DFT results

We ran HSE06 ΔSCF on r2SCAN+rVV10 geometries on an F atom (in F5W; bonded to W; F-W 1.89 Å; one of 4 alike) of the adsorbed product of the step WF6 → WF5* + F* on bare, unpassivated (110) GaAs (adsorbed at a surface density of 0.74 × 10¹⁴ per cm²) (remark: not checked against measurements; the product may have lower forms; less sure, as electrons probably drifted into a level that the hole pulls down) and found that its core-level F 1s binding-energy shift (relative to F bonded to W in gaseous WF6) is -3.25 eV.

When oxidation in aqueous solution of the Si-Si bond in SiHF-Si on an edge of a ten-silicon-atom cage capped with H, mimicking a (100) face, by H₂O₂ together with F⁻ ions (3 additional explicit water molecules, 1 M preassociated etchant, stepwise oxidation) is calculated with ωB97M-V/SMD//B3LYP-D4 (remark: this method missed its lab check; B3LYP-D4 and ωB97M-V disagree, so the saddle may be misplaced), the Gibbs energy barrier at 25 °C (largest rise from the reactants or any minimum reached first, even off the path) is 69.9 kJ/mol and the log10 of the Eyring rate per bond in s⁻¹ (25 °C, 1 mol/L of preassociated etchant) is 0.5.

When the band of the Ru-C stretch of C bonded to O and Ru (2 modes per cell) at the reacting site after the step W(CO)5* → W(CO)4* + CO* (earlier: W(CO)6 dissociates at its bond to CO) on bare Ru(0001) surface (supercell cross-section 1.0 nm²) is calculated with r2SCAN+rVV10 (remark: such values missed their lab check in r2SCAN+rVV10; the product may have lower forms), the harmonic wavenumber (intensity-weighted mean) is 482 cm-1.

When an O atom (neighbours Ga at 1.83 Å (which has 3 O), Ga at 1.90 Å (4 O), In at 2.15 Å (5 O); 3.0 Å from the defect) at an O vacancy holding one H (charge +1; as H on metal; the missing O was bonded to 3 Ga; nearest metals Ga at 1.9 Å, Ga at 2.2 Å, Ga at 2.5 Å, Ga at 3.4 Å and Ga at 3.4 Å) in amorphous indium-gallium oxide (1:5 In:Ga) is calculated with DFT (r2SCAN) (remark: not checked against measurements; a learned potential made the glass; includes a lasting rearrangement of the glass; without the cell's charged background, about 0.2 eV higher per unit of positive charge; with the core hole its sign may differ), the initial-state O 1s binding-energy shift (relative to its element's mean in the defect-free film) is -0.19 eV and the initial-state O 1s binding-energy shift (relative to the same atom without the defect) is 0.66 eV.